Computed values

RuH2(PF3)2* dissociation into RuH2(PF3)* and PF3* on the Al/Ru-terminated RuAl(110) surface by optB88-vdW//rev-vdW-DF2 (remark: the same calculation in rev-vdW-DF2 missed its lab check; a bond is so stretched that an adsorbate may be little more than its pieces; a ligand is bound by another atom than usual) => intrinsic activation energy of the surface step, from the adsorbed reactant 0.04 eV
amorphous In-Ga-O with In:Ga = 1:5, O atom (bonded to 3 Ga; 2.92 Å from the defect) at an O vacancy (charge 0; the missing O was bonded to 3 Ga; nearest metals Ga at 1.5 Å, Ga at 1.8 Å, Ga at 2.4 Å, Ga at 2.9 Å and In at 3.6 Å) by LAK on r²SCAN geometries (remark: such values missed their lab check; a learned potential made the glass) => ¹⁷O quadrupole coupling C_Q (eQV_zz/h) 4.87 MHz
ordered Hf0.5Zr0.5O2 in Pc, No. 7, vacancy-Ga pair (VO–GaHf), O site, 2 Hf + 1 Zr neighbours at a mean 2.11 Å, net moment 1 μB at charge +2 and 0 μB at charge +1 by HISS (remark: the host also self-traps holes; such barriers missed their lab check, and real ones can be far lower) => classical barrier to hole trapping by the defect in charge state +1, from configuration-coordinate curves 0.04 eV, Marcus barrier for hole capture in charge state +1 0.04 eV
wurtzite AlN in P63mc, Zn on Al's site next to a vacancy of N, charge -1, spin 1/2, about Cs symmetry, nucleus: Al with 4 N at 1.87 to 1.89 Å, 3.05 Å from the atom with the most spin by r²SCAN on HSE06 geometries (remark: the isotropic part lacks core polarization) => isotropic hyperfine parameter a for ²⁷Al 17.1 MHz, ²⁷Al anisotropic hyperfine constant b (A∥ = a + 2b) 1.39 MHz
amorphous LaAlO3, reaction Al-O + H2S → Al-SH + H-O of one molecule with one Al-O bond, at one 1.8 Å bond picked for a low transition state and for a low product, with the attacked Al bonded to 4 O, and the leaving O to 1 Al and 2 La at angles of 105° and 107° to the bond by r²SCAN+rVV10 (remark: this method missed its lab check on reaction energies; a learned potential made the glass; other bonds change too; the search is unsure in glasses with a metal; the molecule falls apart with no barrier; the attacked bond doesn't fully break; includes a lasting rearrangement of the glass) => ΔrG at 25 °C and gas partial pressures of 1 bar each 0.70 eV, ΔrG at 400 °C and gas partial pressures of 1 bar each 1.36 eV, ΔrG at 900 °C and gas partial pressures of 1 bar each 2.19 eV
zinc-blende GaP, vacancy-S pair (VGa–SP), charge 0, spin 1, about C3v symmetry, nucleus: P with 3 Ga at 2.34 to 2.36 Å, with the most spin, mean of 3 alike by r²SCAN on HSE06 geometries => spin-up minus spin-down electron count in the atom's Voronoi cell 0.433 electrons
C6H8 (1,3-cyclohexadiene) adlayer on Rh(100), 1.16 nm² cell, chd: 1,3-cyclohexadiene by rev-vdW-DF2 => φ (coverage 0.9 nm⁻²) 4.49 eV, average Bader charge per adsorbate at a coverage of 0.9 nm⁻² -0.11 e, φ (coverage 1.7 nm⁻²) 3.86 eV, average Bader charge per adsorbate at a coverage of 1.7 nm⁻² -0.19 e, φ (coverage 3.4 nm⁻²) 3.84 eV, average Bader charge per adsorbate at a coverage of 3.4 nm⁻² -0.31 e
low-cristobalite SiO2(101) (single-silanol coverage: 4.9 nm⁻²), band of the O-H stretch of weakly hydrogen-bonded OH bonded to Si (the higher in wavenumber of 2 such; 2 modes per cell) at the reacting site before the step Zr-O-H* + HfCl4 → Zr-O-HfCl3* + HCl (earlier: ZrCl4 binds at O-H and loses Cl as HCl, then H2O replaces the grafted group's Cl with OH, releasing HCl (three times)), A_cell = 1.6 nm² by DFT-PBEsol (remark: not checked against measurements) => IIR per cell (E ⊥ surface) 13 km/mol
hexagonal GeO2, vacancy-F pair (VO–FO), most favourable atomic arrangement for each defect charge by DD-r²SCAN (remark: its two charges lie on unlike sites or axes; not checked against measurements) => (+/−) transition level above the valence band 5.46 eV, pressure dependence of the (+1/-1) level above EV, d(ET − EV)/dP -16 meV/GPa, rate of change with pressure of EC − ET for the (+1/-1) level 63 meV/GPa
Al in Fm-3m, No. 225, 1/2⟨110⟩ edge dislocation with an S interstitial, dislocation with b = 1/2⟨110⟩ lying along ⟨112⟩ in the (111) slip plane, defect–image distance 9.8 Å along the line by DFT-PBEsol (remark: the same calculation in r2SCAN missed its lab check) => dislocation binding energy Eb (Eb > 0 means attraction) 1.78 eV
m-O2Zr, Nb-Cl pair (NbZr–ClO), charge 0, spin 1, on the O site with 3 Zr at a mean 2.09 Å, about C1 symmetry, nucleus: Nb with 6 O at 2.11 to 2.24 Å and 1 Cl at 2.36 Å, part of the defect and with the most spin by r²SCAN on HSE06 geometries (remark: not checked against measurements) => ⁹³Nb NQCC 40.5 MHz
TaCp(CO)4 adsorbed on N-terminated ε-TaN(10-11) by rev-vdW-DF2 => minimum bond length from adsorbed-species tantalum to surface nitrogen 2.25 Å, nearest-neighbour distance from adsorbate Ta to surface Ta 3.29 Å, minimum bond length from adsorbed-species carbon to surface tantalum 2.17 Å, minimum bond length from adsorbed-species oxygen to surface tantalum 2.10 Å, longest intra-adsorbate C-C bond length 1.52 Å, maximum Ta-C bond length within the adsorbate 2.36 Å
Si(100)-(2×1), with one F on each dimer atom, N atom (in C8H24N4Zr; bonded to 2 C and Zr, and to Si of the surface; one of 2 alike) of reacted Zr(NMe2)4 (split into C4H12F2N2Zr (with F2 from the slab, with no bond to the surface) and 2 × C2H6N (on Si)), coverage 0.85 per nm² by HSE06 ΔSCF on r²SCAN+rVV10 geometries (remark: its lab check passed, but had no case like this; other products may be lower) => N 1s BE (vs. E_vac of the adsorbate-free surface, one-point calibration to experiment) 404.54 eV
periclase (MgO), Nb dopant on a Mg site (NbMg), charge +2, spin 1/2, about D4h symmetry, nucleus: O with 6 Mg at 2.05 to 2.12 Å, 4.7 Å from the atom with the most spin, mean of 8 alike by r²SCAN on HSE06 geometries (remark: in a test radical the isotropic part was over 25% off the all-electron value) => ¹⁷O isotropic hyperfine coupling constant -0.89 MHz, ¹⁷O anisotropic hfi parameter (A∥ − a)/2 -0.26 MHz
SiH2I2* → SiHI2* + H* over RuSi(110) in the CsCl structure type, Ru/Si-terminated, carrying 2.1 TMM/nm², 0.97 nm² cell, tmm: trimethylenemethane by rev-vdW-DF2 (remark: this method missed its lab check on clean surfaces' barriers; the surface itself rearranges; the layer rearranges into a higher form than its reference, and a lower one may exist; the barrier may be too low, as DFT didn't follow the whole path; the clean surface's value is doubtful) => coverage-induced shift of the transition-state energy from its clean-surface value, both relative to the gas phase 0.38 eV
amorphous InGaZnO4, reaction Zn-O + NH3 → Zn-NH2 + H-O of one molecule with one Zn-O bond, mean over 3 typical bonds by PBE0-D3(BJ) on r²SCAN+rVV10 geometries (remark: the same calculation in r2SCAN+rVV10 missed its lab check on reaction energies; a learned potential made the glass; the search is unsure in glasses with a metal; at some sites the attacked bond doesn't fully break) => energy of reaction from the separated gas molecule and glass, negative when energetically favored 1.40 eV